At the HSE06 level, In2B2PAs3 in Cm (+1.5% biaxial strain in the (010) plane) shows a calculated smallest direct gap of 0.441 eV.
At the HSE12s level, orthorhombic In3N2P in Cmc2_1, orthorhombic shows a calculated smallest direct gap of 1.061 eV.
According to r2SCAN-L, rhombohedral CsRbSn2O3 in R-3m, rhombohedral (strained +1.2% in shear between [1-100] and [0001]) has a calculated smallest direct gap of 1.298 eV.
According to r2SCANh, Sn2As2Te5 in P-3m1 (-1.5% biaxial strain in the (0001) plane, other dimensions held) (remark: doubtful) has a calculated smallest direct gap of 0.449 eV.